{"formula": "Ta4Pt3", "sg": "P6/mmm", "xc": "DFT-PBEsol", "density of states within about 0.2 eV of the Fermi level [states/eV per atom]": 0.562, "shear modulus (Hill average) [GPa]": 154.6, "Young's modulus (Hill average) [GPa]": 389.3, "elastic constant C11 [GPa]": 548.5, "elastic constant C12 [GPa]": 157.8, "elastic constant C13 [GPa]": 123.2}
{"formula": "CaIn₄La", "sg": "Imm2", "case": "-3% [100] uniaxial strain", "xc": "BEEF-vdW", "density of states within about 0.2 eV of the Fermi level [states/eV per atom]": 0.577, "energy relative to the unstrained cell [meV/atom]": 4.976, "uniaxial stress, positive in tension [GPa]": -1.768}
{"formula": "AgY₂", "sg": "P4/mmm", "case": "at the lattice parameters of MgY₂", "xc": "DFT-r2SCAN", "density of states within about 0.2 eV of the Fermi level [states/eV per atom]": 1.209, "Drude plasma energy (mean over directions) [eV]": 3.318, "Drude plasma energy (in the basal plane) [eV]": 3.764, "Drude plasma energy (along c) [eV]": 2.169, "resistivity times mean free path, ρλ (mean over directions) [10⁻¹⁶ Ω m²]": 15.24, "resistivity times mean free path, ρλ (in the basal plane) [10⁻¹⁶ Ω m²]": 12.04}
{"formula": "PTi₂", "sg": "P6̄2m", "xc": "DFT-r2SCAN", "density of states within about 0.2 eV of the Fermi level [states/eV per atom]": 1.010}
{"formula": "Ge₃Ni₄Ti", "sg": "Im3̄m", "xc": "DFT-r2SCAN", "density of states within about 0.2 eV of the Fermi level [states/eV per atom]": 0.708}
{"formula": "AgPSr", "sg": "P6̄m2", "xc": "rSCAN", "density of states within about 0.2 eV of the Fermi level [states/eV per atom]": 0.117}
{"formula": "Al₅CuZr", "sg": "P4/mmm", "xc": "DFT-HSE06", "density of states within about 0.2 eV of the Fermi level [states/eV per atom]": 0.423}
{"formula": "MoN₂V", "sg": "Amm2", "xc": "optB86b-vdW", "density of states within about 0.2 eV of the Fermi level [states/eV per atom]": 0.491}
{"formula": "CaCu2AlS4", "sg": "I-42m", "case": "on the lattice of CaAg2AlS4", "xc": "HSEsol+SOC", "remark": "doubtful: the average over energy may be far from the value at the Fermi level itself, and can even change the other way", "density of states within about 0.2 eV of the Fermi level [states/eV per atom]": 0.304}
{"formula": "AlV₂", "sg": "Cmcm", "xc": "vdW-DF-cx", "density of states within about 0.2 eV of the Fermi level [states/eV per atom]": 0.886}
{"formula": "CuMoTi₂", "sg": "P4/mmm", "xc": "DFT-HSE06", "density of states within about 0.2 eV of the Fermi level [states/eV per atom]": 0.687, "mean Fermi velocity [10⁵ m/s]": 4.327}
{"formula": "Ga₄V₂Zn", "sg": "I4/mmm", "case": "at the lattice parameters of MgV₂Ga₄", "xc": "DFT-HSE06", "density of states within about 0.2 eV of the Fermi level [states/eV per atom]": 0.346}
{"formula": "BaCd₂PtSi", "sg": "I4mm", "xc": "DFT-r2SCAN", "density of states within about 0.2 eV of the Fermi level [states/eV per atom]": 0.393, "Drude plasma energy (mean over directions) [eV]": 4.214, "Drude plasma energy (in the basal plane) [eV]": 3.466, "Drude plasma energy (along c) [eV]": 5.408, "resistivity times mean free path, ρλ (mean over directions) [10⁻¹⁶ Ω m²]": 20.87, "resistivity times mean free path, ρλ (in the basal plane) [10⁻¹⁶ Ω m²]": 26.94}
{"formula": "CNV₂", "sg": "P6̄m2", "xc": "DFT-PBEsol", "density of states within about 0.2 eV of the Fermi level [states/eV per atom]": 0.546, "mean Fermi velocity [10⁵ m/s]": 4.201, "shear modulus (Hill average) [GPa]": 107.4, "Young's modulus (Hill average) [GPa]": 284.9, "Poisson's ratio (Hill average)": 0.326, "longitudinal speed of sound in a polycrystal [km/s]": 8.863}
{"formula": "WAl", "sg": "Fd-3m", "xc": "HSEsol", "density of states within about 0.2 eV of the Fermi level [states/eV per atom]": 0.148}
{"formula": "AsBi₃Ga₃In", "sg": "R3m", "xc": "DFT-r2SCAN", "density of states within about 0.2 eV of the Fermi level [states/eV per atom]": 0.110}